Q: What does rev-vdW-DF2 give for the surface reaction CHCCCHCCHO_ads → CHCCCHCCO_ads + H_ads on single-crystal Ir(100) (remark: not checked against measurements)?
A: The ΔE of reaction with adsorbates at infinite separation is -0.10 eV.

Task: estimate the RPBE//rev-vdW-DF2 result for the reaction ZrBr4* + AlI3* → AlBrI3* + ZrBr3* on Al-terminated D023-ZrAl3(110) (remark: this method puts whole depositions too far uphill).
Answer: ΔE of reaction with adsorbates at infinite separation 1.20 eV

Task: estimate the optB88-vdW//rev-vdW-DF2 result for SiICH2CHCH2* → CH2CHCH2* + SiI* on Co/Si-terminated CoSi2(110) (remark: not checked against measurements; the surface itself rearranges).
Answer: ΔE of reaction with adsorbates at infinite separation 0.26 eV

Q: What does rev-vdW-DF2//r²SCAN+rVV10 give for the reaction NH* → N* + H* (decomposition of an adsorbed fragment; the group's H moves to a surface Ge atom that is bonded to its site) bridging neighbouring atoms of two dimers in one row (Ge and Ge) on Ge(001)-(2×1), bare except at the reaction site (2.56 nm² simulation cell) (remark: not checked against measurements; the surface rearranged as it relaxed)?
A: The reaction energy (ΔE_rxn) is 1.04 eV.